{"compound": "VWN2", "space_group": "Pmm2", "method": "revPBE", "remark": "doubtful: it includes the strain energy of another functional's geometry", "formation energy [eV per atom]": -0.52}
{"compound": "hexagonal lanthanum chloride", "space_group": "P63/m, hexagonal", "method": "GGA-PBE", "remark": "doubtful: it includes the strain energy of another functional's geometry", "formation energy [eV per atom]": -2.45, "lab value": "formation enthalpy -263.6 kcal/mol (298 K)"}